Relaxed structures from a DFT study of Mn at the coincidence interface of Cu(111) with Ta-terminated rock-salt TaN(111)

They can include metastable forms and reference structures, such as a clean host or a free molecule. Learned potentials proposed many of the starting structures, and made any amorphous part.

A periodic cell (Cu90MnN27Ta36, net moment 4.2 μB), relaxed in r2SCAN with the first 31 atoms held:
154
Lattice="8.849 2.1896 0 -6.3207 6.5687 0 -0.1344 -0.0832 24.7872" pbc="T T T"
N 7.215 2.768 20.003
N 2.068 4.055 20.027
N 5.17 4.877 20.002
N -0.067 6.263 20.035
N 3.069 7.155 19.972
N 1.239 1.227 20.11
N 4.241 1.917 20.127
N -2.952 5.534 20.111
N -0.879 3.367 20.163
Ta 1.726 5.855 21.244
Ta 2.958 0.715 21.276
Ta 5.993 1.456 21.348
Ta 3.802 3.659 21.331
Ta 0.859 2.966 21.392
Ta -4.254 4.325 21.374
Ta -1.238 5.134 21.383
Ta -6.3 6.526 21.372
Ta -2.135 2.138 21.494
Cu 2.815 2.217 23.488
Cu 1.881 4.418 23.471
Cu -4.516 6.466 23.514
Cu 0.386 6.465 23.469
Cu 2.893 6.743 23.49
Cu -1.986 6.762 23.5
Cu 0.352 1.827 23.629
Cu 7.64 2.165 23.6
Cu 5.226 2.514 23.591
Cu -0.539 4.129 23.614
Cu -2.955 4.54 23.603
Cu 4.375 4.782 23.573
Cu -2.065 2.259 23.967
Cu 3.158 3.784 0.806
Cu -0.687 5.913 0.816
Cu 1.843 5.955 0.797
Cu 3.067 8.182 0.818
Cu 1.87 1.547 0.889
Cu 4.34 1.585 0.88
Cu 0.666 3.696 0.905
Cu -3.187 5.993 0.89
Cu 4.394 6.061 0.877
Cu 0.48 8.113 0.89
Cu -0.682 1.53 1.035
Cu -1.906 3.81 1.038
Cu 5.596 3.793 1.014
Cu 0.579 5.221 2.907
Cu 3.101 5.225 2.891
Cu -4.489 5.25 2.949
Cu 1.834 7.41 2.898
Cu 0.603 0.835 2.992
Cu 3.109 0.846 2.996
Cu -0.661 3.036 3.01
Cu 1.872 3.024 2.963
Cu 4.351 3.022 2.982
Cu 6.882 3.013 3.003
Cu 5.615 5.248 2.999
Cu -1.954 5.253 3.002
Cu -0.708 7.393 2.958
Cu -1.964 2.303 5.017
Cu 0.588 2.297 5.043
Cu 5.619 2.281 5.037
Cu 8.163 2.281 5.011
Cu -3.236 4.508 5.041
Cu -0.685 4.501 5.03
Cu 1.838 4.489 4.995
Cu 4.342 4.491 5.013
Cu 0.573 6.666 4.993
Cu 3.088 6.671 4.978
Cu 3.107 2.295 5.073
Cu -4.481 6.678 5.071
Cu -1.96 6.682 5.086
Cu -0.701 1.547 7.042
Cu 5.59 3.754 7.038
Cu 1.839 1.568 7.15
Cu -1.965 3.778 7.051
Cu 0.586 3.766 7.077
Cu 3.072 3.76 7.117
Cu 1.827 5.931 7.081
Cu 4.325 5.949 7.066
Cu -0.681 5.955 7.121
Cu 0.575 8.095 7.061
Cu 3.094 8.094 7.093
Cu 4.368 1.563 7.173
Cu -3.237 5.948 7.17
Cu -0.684 3.023 9.027
Cu 6.798 2.959 9.011
Cu 5.601 5.237 9.024
Mn 0.532 0.735 9.219
Cu 4.271 3.083 9.188
Cu -1.884 5.244 9.179
Cu 0.585 5.2 9.207
Cu 3.073 5.235 9.206
Cu 1.793 7.331 9.193
Cu 3.115 0.838 9.268
Cu 1.771 3.031 9.259
Cu -4.444 5.144 9.256
Cu -0.684 7.426 9.268
Cu -1.981 2.246 10.844
Cu 7.716 2.176 11.268
Cu 5.326 2.558 11.305
Cu -0.429 4.19 11.257
Cu -2.832 4.52 11.271
Cu 4.46 4.857 11.279
Cu 0.409 1.938 11.361
Cu 2.898 2.293 11.36
Cu 1.989 4.504 11.395
Cu -4.381 6.519 11.366
Cu 0.476 6.509 11.4
Cu -1.895 6.789 11.37
Cu 2.987 6.821 11.382
Ta -1.93 2.358 13.314
Ta 0.213 0.164 13.458
Ta 3.907 3.702 13.522
Ta -4.09 4.547 13.486
Ta -1.139 5.265 13.515
Ta 3.104 0.877 13.56
Ta 6.004 1.52 13.552
Ta 1.025 3.082 13.559
Ta 1.821 5.954 13.677
N 5.694 3.351 14.651
N -2.394 3.97 14.749
N 1.46 7.808 14.723
N -0.329 1.827 14.761
N 3.647 5.476 14.753
N -4.494 6.205 14.811
N 2.632 2.495 14.949
N 0.399 4.637 14.915
N -1.62 6.886 14.944
Ta 2.25 4.335 15.985
Ta 0.215 6.484 15.999
Ta 7.242 2.806 16.144
Ta 5.234 4.931 16.144
Ta 3.059 7.153 16.14
Ta 1.246 1.198 16.196
Ta 4.475 2.169 16.156
Ta -0.878 3.365 16.204
Ta -2.949 5.555 16.194
N 3.111 0.866 17.185
N 1.02 3.053 17.263
N -1.104 5.269 17.258
N 3.759 3.789 17.441
N 1.737 5.874 17.497
N -0.284 7.965 17.478
N -0.029 -0.031 17.598
N -4.232 4.334 17.593
N -2.109 2.155 17.676
Ta -0.27 1.842 18.713
Ta 2.55 2.359 18.7
Ta 5.404 3.083 18.704
Ta -2.368 4.01 18.709
Ta 0.352 4.539 18.703
Ta -4.469 6.223 18.664
Ta -1.755 6.8 18.706
Ta 3.379 5.322 18.888
Ta 1.251 7.53 18.903

A periodic cell (Cu90MnN27Ta36, net moment 4.2 μB), relaxed in r2SCAN with the first 31 atoms held:
154
Lattice="8.849 2.1896 0 -6.3207 6.5687 0 -0.1344 -0.0832 24.7872" pbc="T T T"
N 7.215 2.768 20.003
N 2.068 4.055 20.027
N 5.17 4.877 20.002
N -0.067 6.263 20.035
N 3.069 7.155 19.972
N 1.239 1.227 20.11
N 4.241 1.917 20.127
N -2.952 5.534 20.111
N -0.879 3.367 20.163
Ta 1.726 5.855 21.244
Ta 2.958 0.715 21.276
Ta 5.993 1.456 21.348
Ta 3.802 3.659 21.331
Ta 0.859 2.966 21.392
Ta -4.254 4.325 21.374
Ta -1.238 5.134 21.383
Ta -6.3 6.526 21.372
Ta -2.135 2.138 21.494
Cu 2.815 2.217 23.488
Cu 1.881 4.418 23.471
Cu -4.516 6.466 23.514
Cu 0.386 6.465 23.469
Cu 2.893 6.743 23.49
Cu -1.986 6.762 23.5
Cu 0.352 1.827 23.629
Cu 7.64 2.165 23.6
Cu 5.226 2.514 23.591
Cu -0.539 4.129 23.614
Cu -2.955 4.54 23.603
Cu 4.375 4.782 23.573
Cu -2.065 2.259 23.967
Cu 3.16 3.793 0.808
Cu -0.686 5.922 0.815
Cu -5.78 6 0.818
Cu 1.845 5.964 0.797
Cu 1.871 1.556 0.89
Cu 4.34 1.593 0.879
Cu 0.67 3.706 0.904
Cu -3.186 6.001 0.889
Cu 4.397 6.069 0.876
Cu 0.481 8.121 0.892
Cu -0.68 1.538 1.037
Cu -1.904 3.816 1.034
Cu 5.597 3.799 1.016
Cu 0.581 5.239 2.903
Cu 3.106 5.243 2.893
Cu -4.486 5.264 2.95
Cu 1.838 7.426 2.9
Cu 0.606 0.85 2.997
Cu 3.109 0.859 2.996
Cu 1.875 3.04 2.962
Cu 4.351 3.035 2.985
Cu 6.886 3.026 3.006
Cu -0.655 3.051 3.007
Cu -1.952 5.265 2.994
Cu 5.622 5.26 3
Cu -0.707 7.408 2.957
Cu -1.948 2.321 5.018
Cu 0.598 2.32 5.046
Cu 5.62 2.303 5.037
Cu 8.168 2.302 5.02
Cu -3.23 4.523 5.037
Cu -0.679 4.524 5.022
Cu 1.839 4.519 4.985
Cu 4.348 4.511 5.012
Cu 0.574 6.692 4.993
Cu 3.092 6.7 4.988
Cu 3.104 2.313 5.075
Cu -4.477 6.698 5.08
Cu -1.959 6.695 5.074
Cu -0.674 1.571 7.047
Cu -1.949 3.803 7.043
Cu 5.61 3.787 7.04
Cu 0.59 3.803 7.071
Cu 3.065 3.795 7.098
Cu -5.749 5.947 7.119
Cu -0.677 5.982 7.115
Cu 1.827 5.975 7.081
Cu 4.325 5.978 7.064
Cu 0.571 8.13 7.067
Cu 1.842 1.592 7.173
Cu 4.365 1.575 7.153
Cu -3.228 5.962 7.168
Cu -0.671 3.039 9.02
Cu 6.877 3.017 9.014
Cu 5.608 5.332 9.022
Cu 0.55 0.769 9.188
Mn 4.291 3.116 9.223
Cu 0.6 5.242 9.204
Cu -1.865 5.28 9.181
Cu 3.055 5.296 9.2
Cu 1.811 7.409 9.203
Cu 3.089 0.834 9.266
Cu 1.744 3.034 9.258
Cu -4.475 5.205 9.26
Cu -0.66 7.463 9.267
Cu -1.993 2.312 10.839
Cu -0.425 4.222 11.245
Cu 0.408 1.957 11.288
Cu 7.729 2.217 11.258
Cu -2.837 4.588 11.28
Cu 4.464 4.903 11.293
Cu 2.896 2.307 11.372
Cu 5.364 2.608 11.386
Cu 1.998 4.519 11.379
Cu 0.487 6.538 11.41
Cu -4.408 6.563 11.356
Cu -1.883 6.843 11.365
Cu 2.985 6.845 11.398
Ta -1.956 2.336 13.312
Ta 0.206 0.161 13.457
Ta 1.018 3.068 13.527
Ta 3.903 3.698 13.519
Ta -4.097 4.538 13.499
Ta -1.145 5.26 13.51
Ta 3.104 0.87 13.558
Ta 6.008 1.508 13.591
Ta 1.817 5.939 13.683
N -0.335 1.827 14.745
N 5.682 3.347 14.674
N -2.394 3.962 14.742
N 1.474 7.799 14.734
N 3.642 5.468 14.766
N -4.498 6.208 14.803
N 2.625 2.492 14.942
N 0.391 4.62 14.901
N -1.633 6.874 14.946
Ta 2.238 4.328 15.976
Ta 0.205 6.473 15.989
Ta 7.253 2.809 16.149
Ta 3.071 7.16 16.142
Ta 1.238 1.198 16.185
Ta 4.47 2.158 16.167
Ta -0.878 3.361 16.196
Ta 5.24 4.935 16.151
Ta -2.953 5.551 16.189
N 3.1 0.861 17.182
N 1.019 3.049 17.262
N -1.106 5.265 17.256
N 3.756 3.792 17.431
N 1.738 5.876 17.487
N -0.278 7.962 17.474
N -0.025 -0.033 17.602
N -4.232 4.333 17.599
N -2.109 2.152 17.68
Ta -0.269 1.843 18.714
Ta 2.552 2.36 18.699
Ta 5.398 3.081 18.699
Ta -2.368 4.009 18.709
Ta 0.352 4.537 18.7
Ta -4.466 6.223 18.667
Ta -1.752 6.802 18.704
Ta 3.379 5.319 18.886
Ta 1.25 7.528 18.904

A slab (Cu90MnN27Ta36, net moment 4.2 μB), relaxed in r2SCAN with the first 31 atoms held:
154
Lattice="8.849 2.1896 0 -6.3207 6.5687 0 0 0 35.55" pbc="T T F"
N 3.069 7.155 13.028
N 7.215 2.768 13.059
N 2.068 4.055 13.083
N 5.17 4.877 13.058
N -0.067 6.263 13.091
N 1.239 1.227 13.166
N 4.241 1.917 13.184
N -0.879 3.367 13.219
N -2.952 5.534 13.167
Ta 1.726 5.855 14.301
Ta -3.363 7.284 14.332
Ta 0.859 2.966 14.448
Ta 3.802 3.659 14.387
Ta -1.238 5.134 14.439
Ta 4.595 6.515 14.43
Ta -0.328 8.025 14.405
Ta 2.549 8.716 14.428
Ta 6.714 4.328 14.551
Cu 2.815 2.217 16.544
Cu 1.881 4.418 16.527
Cu 0.386 6.465 16.525
Cu 2.893 6.743 16.546
Cu 5.226 2.514 16.648
Cu 4.375 4.782 16.629
Cu -4.516 6.466 16.57
Cu -1.986 6.762 16.557
Cu 0.352 1.827 16.685
Cu 7.64 2.165 16.657
Cu -0.539 4.129 16.67
Cu -2.955 4.54 16.66
Cu -2.065 2.259 17.023
Ta -1.972 2.308 6.516
Ta 0.162 0.094 6.564
Ta 3.096 0.856 6.596
Ta 5.984 1.533 6.604
Ta 0.989 3.022 6.598
Ta 3.886 3.721 6.606
Ta -4.099 4.518 6.565
Ta -1.143 5.234 6.598
Ta 1.825 5.958 6.771
N -0.331 1.806 7.837
N 5.633 3.295 7.778
N -2.409 3.967 7.845
N 0.338 4.53 7.947
N 3.697 5.441 7.871
N -4.489 6.206 7.859
N 1.38 7.846 7.859
N 2.627 2.466 7.967
N -1.63 6.894 7.968
Ta 2.208 4.315 8.974
Ta 0.203 6.406 8.977
Ta 3.049 7.137 9.139
Ta 1.235 1.207 9.244
Ta 4.443 2.147 9.248
Ta 7.237 2.853 9.247
Ta 5.263 4.907 9.248
Ta -0.884 3.35 9.287
Ta -2.942 5.56 9.255
N 3.083 0.851 10.246
N 1.027 3.057 10.321
N -1.098 5.265 10.32
N 3.733 3.795 10.463
N 1.742 5.875 10.495
N -0.267 7.945 10.476
N 4.604 6.541 10.611
N 2.518 8.709 10.621
N 6.735 4.345 10.8
Ta 5.391 3.071 11.746
Ta -4.461 6.226 11.73
Ta -0.267 1.834 11.767
Ta 2.562 2.367 11.754
Ta -2.373 4.015 11.763
Ta 0.362 4.545 11.762
Ta -1.74 6.816 11.755
Ta 3.385 5.316 11.922
Ta 1.241 7.537 11.934
Cu 1.717 5.876 18.647
Cu 1.74 1.471 18.729
Cu 4.213 1.507 18.718
Cu 3.029 3.707 18.653
Cu -0.814 5.836 18.663
Cu -3.315 5.913 18.728
Cu 4.267 5.976 18.724
Cu 0.358 8.035 18.738
Cu 2.939 8.101 18.664
Cu 0.534 3.622 18.753
Cu -0.81 1.454 18.88
Cu -2.034 3.729 18.881
Cu 5.467 3.712 18.86
Cu 2.98 5.148 20.748
Cu 0.477 0.76 20.834
Cu 2.984 0.769 20.818
Cu 4.225 2.945 20.824
Cu 1.74 2.952 20.804
Cu 0.455 5.148 20.762
Cu -4.607 5.167 20.789
Cu -2.074 5.175 20.839
Cu -0.824 7.324 20.795
Cu 1.717 7.336 20.755
Cu 6.76 2.943 20.855
Cu -0.79 2.96 20.863
Cu 5.499 5.165 20.854
Cu 1.714 4.416 22.85
Cu 0.457 6.605 22.849
Cu 2.979 6.598 22.839
Cu -2.078 2.226 22.902
Cu 0.459 2.22 22.894
Cu 2.974 2.217 22.892
Cu 5.5 2.219 22.886
Cu 8.038 2.218 22.869
Cu -3.343 4.421 22.886
Cu -0.809 4.423 22.886
Cu 4.232 4.406 22.868
Cu -4.599 6.597 22.886
Cu -2.071 6.613 22.886
Cu -0.817 1.495 24.948
Cu 0.451 3.686 24.94
Cu 2.97 3.682 24.937
Cu 5.501 3.684 24.945
Cu -3.329 5.881 24.944
Cu -0.804 5.881 24.939
Cu 1.719 5.877 24.926
Cu 4.239 5.864 24.925
Cu 0.447 8.064 24.934
Cu 2.969 8.063 24.927
Cu 1.712 1.486 24.959
Cu 4.242 1.5 24.953
Cu -2.082 3.692 24.955
Cu 0.431 0.776 27.013
Cu 2.98 0.787 27.02
Cu 1.703 2.946 27.005
Cu 6.769 2.941 26.999
Cu -0.816 2.957 27.003
Cu 4.242 2.959 27.004
Cu -2.052 5.147 27.015
Cu 0.456 5.138 26.997
Cu 2.965 5.117 27.003
Cu 5.524 5.124 27.009
Cu -0.824 7.333 27.002
Cu 1.686 7.318 27.002
Mn -4.609 5.139 27.055
Cu -2.072 2.21 29.048
Cu 5.503 2.221 29.043
Cu 8.036 2.212 29.045
Cu 4.241 4.417 29.046
Cu 0.436 6.595 29.046
Cu 0.446 2.224 29.054
Cu 2.978 2.232 29.054
Cu -3.329 4.4 29.113
Cu -0.808 4.405 29.053
Cu 1.705 4.405 29.051
Cu -4.609 6.614 29.117
Cu -2.086 6.598 29.052
Cu 2.96 6.589 29.11

A slab (Cu90MnN27Ta36, net moment 4.5 μB), relaxed in r2SCAN with the first 31 atoms held:
154
Lattice="8.849 2.1896 0 -6.3207 6.5687 0 0 0 35.55" pbc="T T F"
N 3.069 7.155 13.028
N 7.215 2.768 13.059
N 2.068 4.055 13.083
N 5.17 4.877 13.058
N -0.067 6.263 13.091
N 1.239 1.227 13.166
N 4.241 1.917 13.184
N -0.879 3.367 13.219
N -2.952 5.534 13.167
Ta 1.726 5.855 14.301
Ta -3.363 7.284 14.332
Ta 0.859 2.966 14.448
Ta 3.802 3.659 14.387
Ta -1.238 5.134 14.439
Ta 4.595 6.515 14.43
Ta -0.328 8.025 14.405
Ta 2.549 8.716 14.428
Ta 6.714 4.328 14.551
Cu 2.815 2.217 16.544
Cu 1.881 4.418 16.527
Cu 0.386 6.465 16.525
Cu 2.893 6.743 16.546
Cu 5.226 2.514 16.648
Cu 4.375 4.782 16.629
Cu -4.516 6.466 16.57
Cu -1.986 6.762 16.557
Cu 0.352 1.827 16.685
Cu 7.64 2.165 16.657
Cu -0.539 4.129 16.67
Cu -2.955 4.54 16.66
Cu -2.065 2.259 17.023
Ta -1.973 2.308 6.517
Ta 0.163 0.094 6.565
Ta 3.096 0.855 6.597
Ta 5.983 1.533 6.604
Ta 0.989 3.022 6.598
Ta 3.886 3.721 6.606
Ta -4.099 4.518 6.566
Ta -1.143 5.233 6.599
Ta 1.825 5.957 6.772
N -0.33 1.807 7.838
N 5.633 3.295 7.778
N -2.41 3.967 7.846
N 0.338 4.53 7.947
N 3.697 5.44 7.871
N -4.489 6.205 7.86
N 1.379 7.847 7.859
N 2.627 2.466 7.967
N -1.63 6.893 7.968
Ta 2.207 4.315 8.975
Ta 0.203 6.406 8.978
Ta 3.048 7.136 9.138
Ta 1.235 1.208 9.245
Ta 4.443 2.147 9.248
Ta 7.237 2.853 9.247
Ta 5.263 4.907 9.249
Ta -0.884 3.35 9.287
Ta -2.942 5.56 9.256
N 3.083 0.851 10.247
N 1.027 3.057 10.322
N -1.098 5.265 10.32
N 3.734 3.794 10.463
N 1.742 5.875 10.495
N -0.267 7.945 10.477
N 4.604 6.541 10.61
N 2.518 8.708 10.62
N 6.735 4.345 10.8
Ta 5.391 3.071 11.747
Ta -4.461 6.225 11.729
Ta -0.267 1.833 11.767
Ta 2.562 2.367 11.755
Ta -2.373 4.015 11.764
Ta 0.362 4.545 11.762
Ta -1.741 6.815 11.755
Ta 3.385 5.316 11.922
Ta 1.241 7.537 11.934
Cu 1.718 5.877 18.646
Cu 1.742 1.472 18.729
Cu 4.215 1.508 18.721
Cu 3.032 3.708 18.651
Cu -0.813 5.837 18.663
Cu -3.314 5.915 18.729
Cu 4.269 5.978 18.724
Cu 0.359 8.036 18.74
Cu 2.941 8.102 18.664
Cu 0.536 3.622 18.751
Cu -0.809 1.454 18.88
Cu -2.033 3.731 18.88
Cu 5.47 3.712 18.862
Cu 2.983 5.15 20.747
Cu 0.48 0.76 20.833
Cu 2.987 0.771 20.82
Cu 4.228 2.949 20.828
Cu 1.744 2.953 20.801
Cu 0.457 5.15 20.759
Cu -4.605 5.168 20.79
Cu -2.072 5.177 20.84
Cu -0.825 7.324 20.799
Cu 1.718 7.336 20.754
Cu 6.764 2.941 20.857
Cu -0.788 2.962 20.86
Cu 5.501 5.167 20.853
Cu 1.718 4.417 22.844
Cu 0.456 6.604 22.848
Cu 2.981 6.599 22.839
Cu -2.075 2.224 22.896
Cu 0.463 2.222 22.886
Cu 2.98 2.22 22.892
Cu 5.503 2.219 22.887
Cu 8.046 2.214 22.872
Cu -3.34 4.422 22.888
Cu -0.806 4.425 22.882
Cu 4.236 4.414 22.873
Cu -4.595 6.598 22.888
Cu -2.074 6.611 22.899
Cu -0.811 1.491 24.937
Cu 1.717 1.492 24.95
Cu -2.075 3.689 24.945
Cu 0.454 3.687 24.931
Cu 2.975 3.688 24.935
Cu 5.503 3.685 24.941
Cu -0.808 5.88 24.944
Cu 1.716 5.875 24.918
Cu 4.242 5.876 24.933
Cu 0.452 8.063 24.932
Cu 2.983 8.057 24.932
Cu 4.243 1.497 24.961
Cu -3.337 5.876 24.96
Cu 0.448 0.757 26.991
Cu 2.983 0.757 27.027
Cu -0.814 2.947 26.987
Cu 4.237 2.95 27.002
Cu 1.708 2.951 26.992
Cu 6.77 2.95 26.987
Cu -4.605 5.138 27
Cu -2.075 5.147 27.02
Cu 0.45 5.141 26.991
Cu 2.975 5.14 26.992
Cu 5.505 5.137 26.991
Cu -0.817 7.327 27.017
Cu 1.717 7.329 26.984
Cu -2.072 2.226 29.034
Cu 0.451 2.205 29.036
Cu 2.954 2.246 29.046
Cu 8.022 2.219 29.034
Cu 5.516 2.254 29.04
Cu -3.355 4.375 29.042
Cu -0.789 4.38 29.039
Cu 1.711 4.416 29.039
Cu 4.234 4.403 29.042
Cu -4.644 6.588 29.046
Cu 0.485 6.6 29.037
Cu 2.985 6.593 29.039
Mn -2.077 6.598 29.289

A slab (Cu91MnN27Ta36, net moment 4.4 μB), relaxed in r2SCAN with the first 31 atoms held:
155
Lattice="8.849 2.1896 0 -6.3207 6.5687 0 0 0 35.55" pbc="T T F"
N 3.069 7.155 13.028
N 7.215 2.768 13.059
N 2.068 4.055 13.083
N 5.17 4.877 13.058
N -0.067 6.263 13.091
N 1.239 1.227 13.166
N 4.241 1.917 13.184
N -0.879 3.367 13.219
N -2.952 5.534 13.167
Ta 1.726 5.855 14.301
Ta -3.363 7.284 14.332
Ta 0.859 2.966 14.448
Ta 3.802 3.659 14.387
Ta -1.238 5.134 14.439
Ta 4.595 6.515 14.43
Ta -0.328 8.025 14.405
Ta 2.549 8.716 14.428
Ta 6.714 4.328 14.551
Cu 2.815 2.217 16.544
Cu 1.881 4.418 16.527
Cu 0.386 6.465 16.525
Cu 2.893 6.743 16.546
Cu 5.226 2.514 16.648
Cu 4.375 4.782 16.629
Cu -4.516 6.466 16.57
Cu -1.986 6.762 16.557
Cu 0.352 1.827 16.685
Cu 7.64 2.165 16.657
Cu -0.539 4.129 16.67
Cu -2.955 4.54 16.66
Cu -2.065 2.259 17.023
Mn 0.815 7.049 4.562
Ta 0.169 0.13 6.474
Ta -1.94 2.363 6.458
Ta -4.039 4.531 6.474
Ta -1.109 5.253 6.546
Ta 3.102 0.875 6.58
Ta 0.999 3.033 6.596
Ta 3.917 3.758 6.637
Ta 5.99 1.572 6.677
Ta 1.83 5.931 6.768
N -0.309 1.811 7.824
N 5.686 3.4 7.761
N -2.389 4.002 7.8
N 3.688 5.543 7.832
N -4.496 6.203 7.802
N 1.489 7.812 7.837
N 0.391 4.587 7.94
N 2.607 2.452 7.974
N -1.644 6.847 7.962
Ta 2.26 4.302 8.992
Ta 0.201 6.451 9.004
Ta 1.246 1.177 9.229
Ta 4.463 2.142 9.193
Ta 7.253 2.836 9.22
Ta 5.253 4.972 9.232
Ta -2.966 5.564 9.227
Ta 3.12 7.186 9.21
Ta -0.877 3.369 9.267
N 3.108 0.866 10.231
N 1.029 3.051 10.298
N -1.107 5.271 10.306
N 3.769 3.787 10.461
N 1.751 5.872 10.505
N -0.273 7.954 10.488
N 4.628 6.528 10.684
N 2.496 8.735 10.667
N 6.739 4.343 10.755
Ta 2.553 2.368 11.748
Ta 5.404 3.067 11.75
Ta -4.463 6.23 11.723
Ta -0.262 1.853 11.771
Ta -2.356 4.01 11.769
Ta 0.363 4.542 11.755
Ta -1.743 6.812 11.754
Ta 3.377 5.312 11.929
Ta 1.243 7.529 11.934
Cu 1.716 5.871 18.647
Cu 1.74 1.466 18.728
Cu 4.213 1.503 18.72
Cu 3.03 3.703 18.651
Cu -0.814 5.831 18.661
Cu -3.316 5.909 18.729
Cu 4.267 5.971 18.726
Cu 0.358 8.03 18.738
Cu 2.94 8.096 18.665
Cu 0.534 3.617 18.751
Cu -0.811 1.448 18.879
Cu -2.035 3.725 18.882
Cu 5.469 3.707 18.862
Cu 2.98 5.141 20.748
Cu 0.476 0.752 20.833
Cu 2.983 0.763 20.818
Cu 1.74 2.944 20.801
Cu 4.225 2.94 20.827
Cu 0.454 5.141 20.76
Cu -4.608 5.16 20.791
Cu -2.076 5.168 20.84
Cu -0.828 7.316 20.797
Cu 1.715 7.328 20.755
Cu 6.762 2.933 20.857
Cu -0.791 2.953 20.861
Cu 5.498 5.158 20.854
Cu 1.712 4.407 22.845
Cu 0.452 6.595 22.846
Cu 2.977 6.589 22.84
Cu -2.078 2.213 22.899
Cu 0.458 2.211 22.889
Cu 2.974 2.211 22.89
Cu 5.499 2.209 22.886
Cu 8.042 2.204 22.875
Cu -3.344 4.411 22.887
Cu -0.81 4.413 22.882
Cu 4.231 4.403 22.874
Cu -4.601 6.588 22.887
Cu -2.079 6.601 22.893
Cu -0.816 1.479 24.946
Cu -2.08 3.676 24.946
Cu 0.449 3.674 24.935
Cu 2.969 3.675 24.936
Cu 5.498 3.674 24.945
Cu -0.813 5.867 24.937
Cu 1.711 5.863 24.918
Cu 4.237 5.863 24.933
Cu 2.977 8.045 24.935
Cu 0.447 8.051 24.933
Cu 1.711 1.48 24.951
Cu 4.237 1.486 24.953
Cu -3.343 5.864 24.952
Cu 0.445 0.741 27
Cu 2.972 0.745 27.008
Cu -0.819 2.934 26.996
Cu 1.706 2.935 26.998
Cu 4.232 2.938 27.001
Cu 6.762 2.935 26.996
Cu -4.612 5.123 26.999
Cu -2.08 5.127 27.001
Cu 0.446 5.126 26.99
Cu 2.97 5.126 26.99
Cu 5.499 5.127 26.997
Cu -0.819 7.316 26.999
Cu 1.707 7.313 26.99
Cu -2.085 2.203 29.037
Cu 0.443 2.201 29.039
Cu 2.97 2.203 29.044
Cu 5.499 2.204 29.039
Cu 8.027 2.201 29.037
Cu -3.348 4.393 29.04
Cu -0.818 4.392 29.038
Cu 1.707 4.392 29.036
Cu 4.235 4.394 29.038
Cu -4.613 6.58 29.044
Cu -2.083 6.582 29.044
Cu 0.445 6.581 29.036
Cu 2.971 6.581 29.036
